Calculated properties

LaY$_5$Se$_6$ in C2/m; r²SCAN (remark: metallic, and in good metals electrons carry most of the heat); bulk-to-shear modulus ratio 2.37; P-wave velocity V$_P$ 4.64 km/s; transverse elastic wave velocity v$_t$ 2.41 km/s; average sound velocity 2.70 km/s; Debye temperature θ$_D$ 276 K; amorphous limit of the lattice thermal conductivity 0.62 W/mK
C9H8BrNO2 in P-1; r2SCAN+rVV10; hull distance 425 meV atom⁻¹; cohesive energy E$_c$ 4.82 eV per atom; mass density 1.91 g/cm^3
Li$_2$AuGa in F$\bar{4}$3m; r²SCAN; volume-normalised absorption cross-section of a small spherical particle in water over 400–700 nm 57 μm²/μm³; volume-normalised absorption cross-section of a small spherical particle in water over 700–1350 nm 1.5 μm²/μm³
Rb$_4$AgCl$_6$ in P4/mnc; r2SCAN+rVV10; magnetic moment 0.00 μB per atom
InMoO$_4$ in C2/c; r2SCAN+U shifted to the HSE06 gap; b-axis refractive index at 589 nm 2.42; principal refractive index at 589 nm (axis close to the bc-plane normal) 2.53; principal index of refraction at λ = 589 nm with vibration direction 3° from c 2.68
Sr$_3$YAg$_4$ in P4/mmm; r²SCAN; formation energy -0.24 eV per atom
La$_2$AgAu$_3$Si$_4$ in P$\bar{4}$m2; r²SCAN; reflectivity at 450 nm 54 %; reflectivity at 550 nm 50 %; reflectivity at 633 nm 49 %; reflectivity at 650 nm 49 %
K$_3$Y$_2$TiS$_6$ in C2/m; HSE06; calculated band-gap energy 2.24 eV